First-principles data

hydroxylated monoclinic HfO2(-111), with 2.3 terminal OH, 2.3 bridging OH and 2.3 H2O per nm², N atom (in C8H26N4Zr; bonded to 2 C and Zr; one of 2 alike) of reacted Zr(NMe2)4 (turned into C8H26N4Zr (with H2 from the slab, on O)), coverage 0.76 per nm²
functional: r2SCAN ΔSCF on r2SCAN+rVV10 geometries
remark: its lab check passed, but had no case like this; other products may be lower
N 1s binding energy (referenced to the vacuum level of the adsorbate-free surface, calibrated to one measured line): 403.47 eV

Ru in P63/mmc, Ti-P pair (Ti on Ru's site and P on Ru's site), 96-site supercell
functional: r²SCAN
Ti–P distance in the lowest-energy configuration found: 2.78 Å

AlN (wurtzite), Ca content 8.33% and Hf content 8.33% of cation sites, (0001) film at -3% biaxial strain, one quasi-random Al40Ca4Hf4N48 cell, uniform polarization reversal through the layered hexagonal structure
functional: r²SCAN
remark: not checked against measurements
ΔE<sub>sw</sub> (switching barrier): 586.4 meV per formula unit
ΔE between final and initial polarization states, E<sub>final</sub> − E<sub>initial</sub>, with dopants kept on their original sites: 18.8 meV per formula unit
½ΔP on switching, c-axis component: 138.2 μC/cm²

bare TiN(100), F atom (bonded to C, and to Ti of the surface; one of 2 alike) of intact adsorbed CF2, coverage 0.86 per nm²
functional: r2SCAN on r2SCAN+rVV10 geometries
ground-state q<sub>Bader</sub>(F): -0.68 e
Bader charge on core-ionised F, counting the hole's positive charge: -0.01 e
adsorbate Bader electron gain in the core-hole state (overstates charge transfer): 0.56

LuSi in Cmcm, vacancy–O complex (V<sub>Lu</sub>–O<sub>i</sub>)
functional: r2SCAN + defect scattering theory
remark: not checked against measurements; probably only metastable against splitting into two defects
direction-averaged residual resistivity per atomic percent in the dilute limit: 68.3 μΩ cm per at.%
residual resistivity increase per at.% of defects along [100], dilute limit: 104 μΩ cm per at.%
specific residual resistivity along the b axis (dilute limit): 84.9 μΩ cm per at.%
c-axis residual resistivity per atomic percent in the dilute limit: 16.2 μΩ cm per at.%

cubic GaAs, Fe interstitial (Fe<sub>i</sub>), charge +1, spin 3/2, about C3v symmetry, nucleus: As with 4 Ga at 2.47 to 2.49 Å and 1 Fe at 2.88 Å, 2.88 Å from the atom with the most spin, mean of 3 alike
functional: PBEsol on HSE06 geometries
remark: the isotropic part lacks core polarization; in a test radical the isotropic part was over 25% off the all-electron value
isotropic hyperfine coupling to arsenic-75: 27.8 MHz
axial hyperfine interaction parameter b for ⁷⁵As (where A∥ = a + 2b): -2.22 MHz

(0001) LaF<sub>3</sub> surface, ligand transfer F* + BBr3 → Br* + BFBr2, which hands Br to a top La atom (originally bonded to 9 F), 1.33 nm² cell
functional: r2SCAN+rVV10
product-state length of the new Br-La bond: 3.24 Å

In-Ga-O in the amorphous phase (In:Ga at. ratio 1:5), O atom (bonded to 2 In and 2 Ga; to 1 In and 2 Ga without the defect; 1.89 Å from the defect) at an O vacancy (charge +2; the missing O was bonded to 1 In and 2 Ga; nearest metals In at 1.9 Å, Ga at 2.0 Å, Ga at 2.6 Å, Ga at 2.7 Å and In at 3.3 Å)
functional: HSE06 on r2SCAN geometries
remark: such values missed their lab check; a learned potential made the glass; includes a lasting rearrangement of the glass
¹⁷O C_Q: 3.19 MHz

TiO<sub>2</sub> (anatase, 16 f.u.) with Gd on 1 of the Ti sites and F on 1 of the O sites, lowest arrangement found, stress-free, space group P1, the ideal anatase cell's axes a ≤ b, single domain at 0 K and fixed strain
functional: LDA
remark: the same calculation in r2SCAN+rVV10 missed its lab check; a very soft mode makes the permittivity uncertain along one axis; functionals give different space groups; the cell is polar, so this may be a frozen ferroelectric's response
mean static relative permittivity: 61.7
static dielectric tensor component ε<sub>aa</sub>: 43.6
static dielectric tensor component ε<sub>bb</sub>: 115
total (ionic + electronic) dielectric constant in the c direction: 26.3

clean rutile GeO<sub>2</sub> (110) surface, ordered monolayer of the carboxylic acid C19H38O2 (R-COOH → RCOO* + H*, R = octadecyl, H* on a surface anion), 4.2 molecules per nm², 3 per cell
functional: rev-vdW-DF2
remark: sensitive to the slab's thickness
tail gauche bond count: 0 per cell
⟨N<sub>bonds</sub>⟩ (molecule–surface): 1.33 per molecule
bond length ⟨r(O_mol–Ge_surf)⟩: 2.00 Å

a-InGaZnO (In:Ga:Zn = 2:1:3), Ga atom (bonded to 4 O; 3.48 Å from the defect) at interstitial H (charge -1; as H on metal; nearest metals Zn at 1.7 Å, Zn at 1.8 Å, Zn at 1.9 Å, Ga at 3.5 Å and In at 3.5 Å)
functional: r²SCAN
remark: such values missed their lab check; a learned potential made the glass; usually not the lowest form at this charge; includes a lasting rearrangement of the glass
⁷¹Ga quadrupole coupling constant (C_Q): 15.6 MHz
quadrupole asymmetry parameter η: 0.71

decomposition of WOF<sub>4</sub>* to WF<sub>4</sub>* + O* over silicon-terminated tetragonal WSi<sub>2</sub>(112) with preadsorbed iodine (5.6 atoms/nm²), 1.24 nm² cell
functional: harmonic transition-state theory on rev-vdW-DF2
remark: this method missed its lab check on clean surfaces' barriers; the layer has a lower arrangement that the search missed; the surface itself rearranges; the layer rearranges into a higher form than its reference, and a lower one may exist; may include a further rebuilding of the surface; DFT didn't follow the whole path; may be too fast, as any rise to the separated fragments isn't counted
log10 of the reactive sticking coefficient at 300 °C, neglecting site blocking by the layer: -22.9